Computed values

Task: estimate the scalar-relativistic MP2 result for an isolated pair of neutral Zn and Te atoms (lowest electronic state found, head-on collision, by centre-of-mass energy) (remark: not checked against measurements).
Answer: minimum interatomic separation R_min in a collision at 1 eV 1.903 Å, minimum interatomic separation R_min in a collision at 3 eV 1.791 Å, minimum interatomic separation R_min in a collision at 10 eV 1.594 Å, minimum interatomic separation R_min in a collision at 30 eV 1.365 Å, minimum interatomic separation R_min in a collision at 100 eV 1.104 Å and minimum interatomic separation R_min in a collision at 300 eV 0.881 Å

Task: estimate the scalar-relativistic Hartree-Fock result for an isolated O⁰–Ag⁰ atom pair (lowest electronic state found, head-on collision, by centre-of-mass energy) (remark: not checked against measurements).
Answer: minimum interatomic separation R_min in a collision at 1 eV 1.730 Å, minimum interatomic separation R_min in a collision at 3 eV 1.590 Å, minimum interatomic separation R_min in a collision at 10 eV 1.359 Å, minimum interatomic separation R_min in a collision at 30 eV 1.124 Å, minimum interatomic separation R_min in a collision at 100 eV 0.868 Å and minimum interatomic separation R_min in a collision at 300 eV 0.656 Å

Task: estimate the scalar-relativistic LDA result for an isolated O⁰–Bi⁰ atom pair (lowest electronic state found, head-on collision, by centre-of-mass energy) (remark: not checked against measurements; lacks spin-orbit coupling, which matters here).
Answer: minimum interatomic separation R_min in a collision at 1 eV 1.480 Å, minimum interatomic separation R_min in a collision at 3 eV 1.439 Å, minimum interatomic separation R_min in a collision at 10 eV 1.339 Å, minimum interatomic separation R_min in a collision at 30 eV 1.184 Å and minimum interatomic separation R_min in a collision at 100 eV 0.955 Å

Task: estimate the scalar-relativistic LDA result for an isolated Zr⁰–Ba⁰ atom pair (lowest electronic state found, head-on collision, by centre-of-mass energy) (remark: not checked against measurements).
Answer: minimum interatomic separation R_min in a collision at 1000 eV 0.707 Å and minimum interatomic separation R_min in a collision at 3000 eV 0.506 Å

Task: estimate the scalar-relativistic r2SCAN result for an isolated Kr⁰–Mo⁰ atom pair (lowest electronic state found, head-on collision, by centre-of-mass energy) (remark: not checked against measurements).
Answer: minimum interatomic separation R_min in a collision at 1 eV 2.438 Å, minimum interatomic separation R_min in a collision at 3 eV 2.123 Å, minimum interatomic separation R_min in a collision at 10 eV 1.766 Å, minimum interatomic separation R_min in a collision at 30 eV 1.472 Å, minimum interatomic separation R_min in a collision at 100 eV 1.163 Å and minimum interatomic separation R_min in a collision at 300 eV 0.900 Å

Task: estimate the scalar-relativistic LDA result for an isolated pair of neutral Mn and As atoms (lowest electronic state found, head-on collision, by centre-of-mass energy) (remark: not checked against measurements).
Answer: minimum interatomic separation R_min in a collision at 1 eV 1.658 Å, minimum interatomic separation R_min in a collision at 3 eV 1.586 Å, minimum interatomic separation R_min in a collision at 10 eV 1.441 Å, minimum interatomic separation R_min in a collision at 30 eV 1.247 Å, minimum interatomic separation R_min in a collision at 100 eV 0.999 Å and minimum interatomic separation R_min in a collision at 300 eV 0.775 Å

Q: What does scalar-relativistic Hartree-Fock give for an isolated Fe⁰–Y⁰ atom pair (lowest electronic state found, head-on collision, by centre-of-mass energy) (remark: not checked against measurements)?
A: The minimum interatomic separation R_min in a collision at 10 eV is 1.616 Å, the minimum interatomic separation R_min in a collision at 30 eV is 1.289 Å, the minimum interatomic separation R_min in a collision at 100 eV is 1.012 Å, the minimum interatomic separation R_min in a collision at 300 eV is 0.801 Å, the minimum interatomic separation R_min in a collision at 1000 eV is 0.587 Å and the minimum interatomic separation R_min in a collision at 3000 eV is 0.407 Å.

Q: What does scalar-relativistic ωB97M-V give for an isolated Te⁰–Re⁰ atom pair (lowest electronic state found, head-on collision, by centre-of-mass energy) (remark: not checked against measurements; lacks spin-orbit coupling, which matters here)?
A: The minimum interatomic separation R_min in a collision at 1 eV is 2.019 Å, the minimum interatomic separation R_min in a collision at 3 eV is 1.930 Å, the minimum interatomic separation R_min in a collision at 10 eV is 1.764 Å, the minimum interatomic separation R_min in a collision at 30 eV is 1.548 Å, the minimum interatomic separation R_min in a collision at 100 eV is 1.266 Å and the minimum interatomic separation R_min in a collision at 300 eV is 1.006 Å.